When a Si dangling bond (backed by three C) near the interface of SiO2 on the polar faces of 4H-SiC (0.8 Å into the 4H-SiC from interface 1, the Si face, (0001), of 4H-SiC against SiO2, total charge 0, reaction: Si• + H2O → Si-OH + H) is calculated with LC-ωPBE + transition-state theory with a kT/h prefactor (remark: one path at one site in one model; the released atom ends up bonded, not free; not checked against measurements), the log10 of the zero-point-corrected forward rate per second (at 125 °C) is -3.6, the log10 of the zero-point-corrected forward rate per second (at 400 °C) is 3.4, the log10 of the zero-point-corrected reverse rate per second (at 125 °C) is -24.7 and the log10 of the zero-point-corrected reverse rate per second (at 400 °C) is -9.1. When a Si dangling bond (backed by two Si and one Ge, a centre of the Pb family) near the interface of SiO2/Si0.75Ge0.25(001) strained to Si (0.9 Å into the Si0.75Ge0.25 from interface 1, total charge 0, reaction: Si-H + HCl → Si-Cl + H2) is calculated with r2SCAN + transition-state theory with a kT/h prefactor (remark: one path at one site in one model; not checked against measurements), the log10 of the zero-point-corrected forward rate per second (at 125 °C) is 2.8, the log10 of the zero-point-corrected forward rate per second (at 400 °C) is 7.2, the log10 of the zero-point-corrected reverse rate per second (at 125 °C) is -8.6 and the log10 of the zero-point-corrected reverse rate per second (at 400 °C) is 0.4. We ran r2SCAN+rVV10 + transition-state theory with a kT/h prefactor on a Si DB with three O nearest neighbours near the Si(001)/SiO2 interface (model #2) (2.6 Å into the amorphous SiO2 from interface 1, total charge 0, reaction: Si-H + HCl → Si-Cl + H2) (remark: one path at one site in one model; not checked against measurements) and found that its log10 of the zero-point-corrected forward rate per second (at 125 °C) is -11.0, its log10 of the zero-point-corrected forward rate per second (at 400 °C) is -1.0, its log10 of the zero-point-corrected reverse rate per second (at 125 °C) is -17.7 and its log10 of the zero-point-corrected reverse rate per second (at 400 °C) is -4.9.